1. Ba$_2$ZnGa$_3$Al$_4$ [P$\bar{4}$m2]: r²SCAN magnitude of e²qQ/h at the Zn site 15.6 MHz, highest zero-field quadrupole resonance frequency of the Zn nuclei 4.69 MHz
2. CaAu$_2$(SO$_4$)$_4$ [C2/m]: r²SCAN hole effective mass along the b axis 4.6 m_0, effective hole mass along a direction 9° from the a axis 45 m_0
3. Ta$_3$PdAl$_2$C [Fd$\bar{3}$m]: r²SCAN ΔE$_f$ -0.70 eV per atom
4. ScHfAu$_4$ [P4/mmm]: r²SCAN DOS(E$_F$) 0.22 per eV per atom
5. K$_2$LiNiBr$_6$ [R$\bar{3}$m]: r2SCAN+U+rVV10 magnetization 0.004 T, DOS spin polarization at E$_F$ 2 %
6. BaIrCuZn [R3m]: r²SCAN DOS(E$_F$) 0.50 per eV per atom
7. Sc4GeSe2 [Cmcm]: r²SCAN average Bader charge of Sc 1.40 e, average Bader charge of Ge -2.23 e, average Bader charge of Se -1.69 e
8. Ti$_4$VCo$_5$ [P4/mmm]: r²SCAN logarithmic derivative of the magnetic moment with respect to volume 1.69, bulk modulus 169 GPa
9. Ba$_2$Pt$_4$CuSb$_3$ [P$\bar{4}$m2]: r²SCAN imaginary part of the dielectric constant due to interband transitions at 3 eV 8.6, imaginary part of the dielectric constant due to interband transitions at 5 eV 6.6
10. ruthenium monosilicide (RuSi) [P2$_1$/c]: r²SCAN volume per atom 12.9 Å³ per atom
11. HoMn$_{12}$ [I$\bar{4}$m2]: r²SCAN CIE L* 74, CIE 1976 a* coordinate 2, b* value 0.00, colour coordinate C* (CIELAB) 2
12. C$_{17}$H$_{11}$N$_2$O$_4$Re [P$\bar{1}$]: r2SCAN+rVV10 minimum hydrogen–carbon bond distance d$_{min}$ 1.08 Å, minimum carbon–oxygen bond distance d$_{min}$ 1.16 Å, minimum nitrogen–carbon bond distance d$_{min}$ 1.33 Å, first-neighbor distance r(C–C) 1.37 Å, minimum rhenium–carbon bond distance d$_{min}$ 1.90 Å
13. Na$_2$LiB$_5$P$_2$O$_{14}$ [P2$_1$/m]: r²SCAN ΔE$_f$ -2.54 eV per atom
14. SrRhGa$_2$ [Cmcm]: r²SCAN elastic modulus c$_{44}$ 29.3 GPa, elastic modulus c$_{55}$ 51.8 GPa, elastic modulus c$_{66}$ 20.2 GPa
15. C$_{39}$H$_{32}$CuIOP$_2$ [P1]: r2SCAN+rVV10 minimum hydrogen–carbon bond distance d$_{min}$ 1.08 Å, minimum carbon–oxygen bond distance d$_{min}$ 1.37 Å, first-neighbor distance r(C–C) 1.39 Å, minimum carbon–phosphorus bond distance d$_{min}$ 1.81 Å, minimum copper–phosphorus bond distance d$_{min}$ 2.21 Å, minimum copper–iodine bond distance d$_{min}$ 2.51 Å
16. HgZnSn$_2$Sb$_4$ [I$\bar{4}$]: r2SCAN+rVV10 shear modulus 23.3 GPa, elastic modulus 60.2 GPa, Poisson ratio 0.29, density 6.30 g/cm³, bulk modulus 47.9 GPa, Ranganathan–Ostoja-Starzewski anisotropy index 0.65